Simulation summary

compound & symmetry & theory & result \\
\hline
Zr$_{3}$NiIr$_{2}$Ga$_{2}$Al & #38 & r2SCAN & elastic stiffness C11 192 GPa; elastic stiffness C12 151 GPa; elastic stiffness C13 151 GPa; elastic stiffness C22 264 GPa; elastic stiffness C23 99.1 GPa; elastic stiffness C33 263 GPa \\
Ca$_{4}$Mg$_{3}$ & #148 & r2SCAN & elastic stiffness C11 49.0 GPa; elastic stiffness C12 15.1 GPa; elastic stiffness C13 9.2 GPa; elastic stiffness C33 54.0 GPa; elastic stiffness C44 10.3 GPa; elastic stiffness C14 -5.3 GPa \\
CoRh$_{6}$Zn & #12 & r2SCAN & elastic stiffness C11 404 GPa; elastic stiffness C12 190 GPa; elastic stiffness C13 139 GPa; elastic stiffness C22 345 GPa; elastic stiffness C23 191 GPa; elastic stiffness C33 399 GPa \\
Cs$_{2}$ZrSe$_{3}$ & #63 & r²SCAN+rVV10 & elastic stiffness C44 13.5 GPa; elastic stiffness C55 6.1 GPa; elastic stiffness C66 4.8 GPa \\